DFT results

formula; system; theory; remark; result
an adlayer of atomic O on Al/Rh-terminated RhAl(110); 1.01 nm² cell; r²SCAN+rVV10//rev-vdW-DF2; "not checked against measurements; the surface itself rearranges"; "mean energy of formation per adsorbate from O2(g) at 8.9 per nm² -3.14 eV; mean energy of formation per adsorbate from O2(g) at 9.9 per nm² -3.10 eV; mean energy of formation per adsorbate from O2(g) at 11.9 per nm² -2.94 eV"
an adlayer of Cp on Si-terminated NbSi2(10-12); 2.05 nm² cell; RPBE//rev-vdW-DF2; not checked against measurements; "adlayer formation energy per adsorbate at 0.5/nm², with gaseous CH4 and H2 as reference states 6.53 eV; adlayer formation energy per adsorbate at 1.0/nm², with gaseous CH4 and H2 as reference states 6.56 eV; adlayer formation energy per adsorbate at 1.5/nm², with gaseous CH4 and H2 as reference states 6.70 eV; adlayer formation energy per adsorbate at 2.0/nm², with gaseous CH4 and H2 as reference states 6.78 eV; adlayer formation energy per adsorbate at 2.4/nm², with gaseous CH4 and H2 as reference states 6.88 eV; adlayer formation energy per adsorbate at 3.4/nm², with gaseous CH4 and H2 as reference states 7.01 eV"
CH(ads) on θ-phase CuAl2(001), Al termination; surface cell area 1.46 nm²; RPBE//rev-vdW-DF2; "not checked against measurements; the surface itself rearranges"; adlayer formation energy per adsorbate at 9.6/nm², with gaseous CH4 and H2 as reference states 1.45 eV
CHC adsorbed on Ru/Si-terminated CsCl-type RuSi(110); surface cell area 0.97 nm²; RPBE//rev-vdW-DF2; not checked against measurements; "adlayer formation energy per adsorbate at 1.0/nm², with gaseous CH4 and H2 as reference states 3.97 eV; adlayer formation energy per adsorbate at 2.1/nm², with gaseous CH4 and H2 as reference states 3.92 eV; adlayer formation energy per adsorbate at 4.1/nm², with gaseous CH4 and H2 as reference states 3.89 eV; adlayer formation energy per adsorbate at 5.1/nm², with gaseous CH4 and H2 as reference states 4.09 eV; adlayer formation energy per adsorbate at 6.2/nm², with gaseous CH4 and H2 as reference states 4.30 eV; adlayer formation energy per adsorbate at 7.2/nm², with gaseous CH4 and H2 as reference states 4.42 eV"
adlayer of Cp on Ir(111); surface cell area 1.61 nm²; rev-vdW-DF2; "not checked against measurements; at best metastable in rev-vdW-DF2; a forced packing, past saturation"; adlayer formation energy per adsorbate at 5.0/nm², with gaseous CH4 and H2 as reference states 5.85 eV
an adlayer of CH3C on Al-terminated Al3Ta(110); 1.4 nm² cell; rev-vdW-DF2; "not checked against measurements; the surface itself rearranges; at best metastable in rev-vdW-DF2; lies above a mixture of thinner and denser layers in rev-vdW-DF2"; adlayer formation energy per adsorbate at 9.3/nm², with gaseous CH4 and H2 as reference states 2.66 eV
an adlayer of atomic Si on Si-terminated HfSi(210) (axes b < c < a); 1.07 nm² cell; rev-vdW-DF2; "not checked against measurements; lies above a mixture of thinner and denser layers in rev-vdW-DF2"; "adlayer formation energy per adsorbate at 3.7/nm², with gaseous SiH4 and H2 as reference states -0.20 eV; adlayer formation energy per adsorbate at 5.6/nm², with gaseous SiH4 and H2 as reference states -0.18 eV; adlayer formation energy per adsorbate at 7.5/nm², with gaseous SiH4 and H2 as reference states -0.20 eV; adlayer formation energy per adsorbate at 9.4/nm², with gaseous SiH4 and H2 as reference states -0.24 eV; adlayer formation energy per adsorbate at 11.2/nm², with gaseous SiH4 and H2 as reference states -0.25 eV; adlayer formation energy per adsorbate at 13.1/nm², with gaseous SiH4 and H2 as reference states -0.27 eV"
NH adsorbed on Al/Co-terminated CoAl(110); surface cell area 0.91 nm²; RPBE//rev-vdW-DF2; not checked against measurements; "adlayer formation energy per adsorbate at 1.1/nm², with gaseous NH3 and H2 as reference states 0.03 eV; adlayer formation energy per adsorbate at 4.4/nm², with gaseous NH3 and H2 as reference states -0.02 eV; adlayer formation energy per adsorbate at 6.6/nm², with gaseous NH3 and H2 as reference states 0.04 eV; adlayer formation energy per adsorbate at 14.3/nm², with gaseous NH3 and H2 as reference states 0.79 eV"
CN adsorbed on Co/Si-terminated CoSi2(110); surface cell area 1.21 nm²; r²SCAN+rVV10//rev-vdW-DF2; not checked against measurements; "E_f/adsorbate (mean) at 10.7 per nm², gas references CH4, NH3 and H2 3.07 eV; E_f/adsorbate (mean) at 11.5 per nm², gas references CH4, NH3 and H2 3.24 eV; E_f/adsorbate (mean) at 13.2 per nm², gas references CH4, NH3 and H2 3.49 eV"
an adlayer of Me-amd on Ru(10-11); 1.59 nm² cell, Me-amd: N,N'-dimethylacetamidinate; rev-vdW-DF2; "not checked against measurements; at best metastable in rev-vdW-DF2; a forced packing, past saturation"; E_f/adsorbate (mean) at 5.0 per nm², gas references CH4, NH3 and H2 4.32 eV
an adlayer of CH on Mo(111); 1.2 nm² cell; rev-vdW-DF2; "at best metastable in rev-vdW-DF2; lies above a mixture of thinner and denser layers in rev-vdW-DF2"; adlayer formation energy per adsorbate at 6.7/nm², with gaseous CH4 and H2 as reference states 0.54 eV
an adlayer of atomic F on Al-terminated γ-TiAl(110); 1.37 nm² cell; optB88-vdW//rev-vdW-DF2; not checked against measurements; "mean energy of formation per adsorbate from F2(g) at 0.7 per nm² -4.25 eV; mean energy of formation per adsorbate from F2(g) at 11.0 per nm² -4.52 eV"
NH2 adsorbate layer on the mixed Mo–N termination of β-Mo2N(001); surface cell area 1.08 nm²; optB88-vdW//rev-vdW-DF2; not checked against measurements; "adlayer formation energy per adsorbate at 10.2/nm², with gaseous NH3 and H2 as reference states -0.86 eV; adlayer formation energy per adsorbate at 11.1/nm², with gaseous NH3 and H2 as reference states -0.78 eV; adlayer formation energy per adsorbate at 12.0/nm², with gaseous NH3 and H2 as reference states -0.65 eV"
an adlayer of atomic I on Si-terminated IrSi(011) (axes b < a < c); 1.57 nm² cell; rev-vdW-DF2; not checked against measurements; mean energy of formation per adsorbate from I2(g) at 10.2 per nm² -1.00 eV
an adlayer of CN on Si-terminated tetragonal MoSi2(112); 1.24 nm² cell; r²SCAN+rVV10//rev-vdW-DF2; "not checked against measurements; the surface itself rearranges; may be far too high, as forms that rebuild the surface were set aside"; E_f/adsorbate (mean) at 11.3 per nm², gas references CH4, NH3 and H2 3.15 eV
CH3O adsorbed on PtSi(011) with Si termination (axes b < a < c); surface cell area 1.58 nm²; r²SCAN+rVV10//rev-vdW-DF2; "not checked against measurements; the surface itself rearranges; at best metastable in rev-vdW-DF2; may be far too high, as forms that rebuild the surface were set aside"; E_f/adsorbate (mean) at 8.9 per nm², gas references CH4, H2O and H2 0.12 eV
an adlayer of atomic C on Si/Ti-terminated Ti5Si3(0001); 1.44 nm² cell; optB88-vdW//rev-vdW-DF2; "not checked against measurements; the surface itself rearranges; its magnetic state may differ from rev-vdW-DF2's; the program warned about an electronic state"; "adlayer formation energy per adsorbate at 4.2/nm², with gaseous CH4 and H2 as reference states 0.04 eV; adlayer formation energy per adsorbate at 8.3/nm², with gaseous CH4 and H2 as reference states 0.84 eV"
an adlayer of atomic H on Pt(111); 1.29 nm² cell; optB88-vdW//rev-vdW-DF2; -; "mean energy of formation per adsorbate from H2(g) at 14.8 per nm² -0.29 eV; mean energy of formation per adsorbate from H2(g) at 17.1 per nm² -0.23 eV; mean energy of formation per adsorbate from H2(g) at 21.8 per nm² -0.17 eV; mean energy of formation per adsorbate from H2(g) at 23.3 per nm² -0.13 eV"
Cl overlayer of adatoms on Si-terminated TaSi2(10-12); surface cell area 1.53 nm²; r²SCAN+rVV10//rev-vdW-DF2; not checked against measurements; "mean energy of formation per adsorbate from Cl2(g) at 0.7 per nm² -2.42 eV; mean energy of formation per adsorbate from Cl2(g) at 2.6 per nm² -2.42 eV; mean energy of formation per adsorbate from Cl2(g) at 3.9 per nm² -2.39 eV; mean energy of formation per adsorbate from Cl2(g) at 5.2 per nm² -2.37 eV; mean energy of formation per adsorbate from Cl2(g) at 6.5 per nm² -2.30 eV"
NH-covered Si/Ti-terminated C54-TiSi2(131) (a < b < c setting); surface cell area 1.11 nm²; RPBE//rev-vdW-DF2; not checked against measurements; "adlayer formation energy per adsorbate at 0.9/nm², with gaseous NH3 and H2 as reference states -0.79 eV; adlayer formation energy per adsorbate at 3.6/nm², with gaseous NH3 and H2 as reference states -0.68 eV; adlayer formation energy per adsorbate at 5.4/nm², with gaseous NH3 and H2 as reference states -0.59 eV; adlayer formation energy per adsorbate at 7.2/nm², with gaseous NH3 and H2 as reference states -0.44 eV; adlayer formation energy per adsorbate at 9.0/nm², with gaseous NH3 and H2 as reference states -0.26 eV"
SiCl adlayer on the Si-terminated NiSi2 (111) facet; surface cell area 1.15 nm²; RPBE//rev-vdW-DF2; "not checked against measurements; lies above a mixture of thinner and denser layers in rev-vdW-DF2"; "E_f/adsorbate (mean) at 1.7 per nm², gas references SiH4, HCl and H2 -0.72 eV; E_f/adsorbate (mean) at 6.1 per nm², gas references SiH4, HCl and H2 -0.58 eV; E_f/adsorbate (mean) at 9.5 per nm², gas references SiH4, HCl and H2 -0.25 eV"
adlayer of TiCp on Al-terminated Al3Ti(110); surface cell area 1.4 nm²; RPBE//rev-vdW-DF2; not checked against measurements; "adlayer formation energy per adsorbate at 0.7/nm², with bulk Ti, gaseous CH4 and gaseous H2 as reference states 4.99 eV; adlayer formation energy per adsorbate at 2.1/nm², with bulk Ti, gaseous CH4 and gaseous H2 as reference states 5.23 eV; adlayer formation energy per adsorbate at 2.9/nm², with bulk Ti, gaseous CH4 and gaseous H2 as reference states 5.34 eV; adlayer formation energy per adsorbate at 3.6/nm², with bulk Ti, gaseous CH4 and gaseous H2 as reference states 5.66 eV"
H adatom overlayer on Co(0001); surface cell area 0.85 nm²; optB88-vdW//rev-vdW-DF2; not checked against measurements; "mean energy of formation per adsorbate from H2(g) at 1.2 per nm² -0.51 eV; mean energy of formation per adsorbate from H2(g) at 4.7 per nm² -0.49 eV; mean energy of formation per adsorbate from H2(g) at 7.1 per nm² -0.49 eV; mean energy of formation per adsorbate from H2(g) at 9.4 per nm² -0.48 eV; mean energy of formation per adsorbate from H2(g) at 11.8 per nm² -0.46 eV; mean energy of formation per adsorbate from H2(g) at 14.1 per nm² -0.44 eV"
HCOO adsorbed on Ni(111); surface cell area 0.85 nm²; rev-vdW-DF2; "not checked against measurements; the surface itself rearranges; at best metastable in rev-vdW-DF2; a forced packing, past saturation"; E_f/adsorbate (mean) at 11.8 per nm², gas references H2O, CH4 and H2 2.29 eV
an adlayer of SiCl on Rh(211); 1.07 nm² cell; optB88-vdW//rev-vdW-DF2; "the surface itself rearranges; at best metastable in rev-vdW-DF2; a forced packing, past saturation"; E_f/adsorbate (mean) at 13.1 per nm², gas references SiH4, HCl and H2 -1.83 eV
NH2 adlayer on the Al-terminated RuAl (100) facet; surface cell area 1.07 nm²; rev-vdW-DF2; "not checked against measurements; the surface itself rearranges"; "adlayer formation energy per adsorbate at 9.3/nm², with gaseous NH3 and H2 as reference states -0.82 eV; adlayer formation energy per adsorbate at 11.2/nm², with gaseous NH3 and H2 as reference states -0.71 eV; adlayer formation energy per adsorbate at 13.0/nm², with gaseous NH3 and H2 as reference states -0.42 eV; adlayer formation energy per adsorbate at 14.0/nm², with gaseous NH3 and H2 as reference states -0.26 eV"
an adlayer of atomic F on Cu(111); 0.9 nm² cell; rev-vdW-DF2; -; "mean energy of formation per adsorbate from F2(g) at 1.1 per nm² -2.89 eV; mean energy of formation per adsorbate from F2(g) at 4.4 per nm² -2.87 eV; mean energy of formation per adsorbate from F2(g) at 6.7 per nm² -2.83 eV; mean energy of formation per adsorbate from F2(g) at 8.9 per nm² -2.78 eV; mean energy of formation per adsorbate from F2(g) at 11.1 per nm² -2.67 eV; mean energy of formation per adsorbate from F2(g) at 13.3 per nm² -2.51 eV"
an adlayer of SiH on Co/Si-terminated CoSi(100); 1.17 nm² cell; rev-vdW-DF2; "not checked against measurements; at best metastable in rev-vdW-DF2"; adlayer formation energy per adsorbate at 11.1/nm², with gaseous SiH4 and H2 as reference states -0.60 eV
CN/ZrSi2(021) adlayer (Si-terminated substrate, axes c < a < b); surface cell area 0.92 nm²; rev-vdW-DF2; "not checked against measurements; lies above a mixture of thinner and denser layers in rev-vdW-DF2"; "E_f/adsorbate (mean) at 4.4 per nm², gas references CH4, NH3 and H2 2.12 eV; E_f/adsorbate (mean) at 6.6 per nm², gas references CH4, NH3 and H2 2.30 eV"
ethylcyclopentadienyl adlayer on the mixed Al/Ni-terminated NiAl(110) surface; surface cell area 0.94 nm²; optB88-vdW//rev-vdW-DF2; not checked against measurements; "adlayer formation energy per adsorbate at 1.1/nm², with gaseous CH4 and H2 as reference states 6.51 eV; adlayer formation energy per adsorbate at 2.1/nm², with gaseous CH4 and H2 as reference states 6.52 eV; adlayer formation energy per adsorbate at 3.2/nm², with gaseous CH4 and H2 as reference states 6.64 eV; adlayer formation energy per adsorbate at 4.3/nm², with gaseous CH4 and H2 as reference states 6.71 eV"
adlayer of MeCp on Hf/N-terminated HfN(100); surface cell area 1.03 nm²; optB88-vdW//rev-vdW-DF2; not checked against measurements; "adlayer formation energy per adsorbate at 1.0/nm², with gaseous CH4 and H2 as reference states 4.37 eV; adlayer formation energy per adsorbate at 1.9/nm², with gaseous CH4 and H2 as reference states 4.29 eV"
W adlayer on the Si-terminated t-WSi2(112) surface; surface cell area 1.24 nm²; RPBE//rev-vdW-DF2; "not checked against measurements; the surface itself rearranges; lies above a mixture of thinner and denser layers in rev-vdW-DF2; may be far too high, as forms that rebuild the surface were set aside"; mean energy of formation per adsorbate from W(s) at 9.6 per nm² 0.93 eV